At the r²SCAN ΔSCF on r²SCAN+rVV10 geometries level, a surface Cu atom (bonded to H and 9 Cu; level with the adsorbate-free surface's top heavy atom; one of 3 alike) beside reacted SbH3 (split into H2Sb (on Cu) and H (on Cu)) on bare Cu(111) (coverage 1.14 per nm²) (remark: its lab check passed, but had no case like this; other products may be lower) shows a Cu 2p3/2 BE (vs. EF, one-point calibration to experiment) of 932.69 eV, a Cu 2p3/2 core-level shift with respect to the substrate line of -0.11 eV, a Cu 2p3/2 CLS in the initial-state approximation, relative to the substrate peak of -0.16 eV and a final-state contribution to the Cu 2p3/2 core-level shift relative to the substrate peak of 0.05 eV.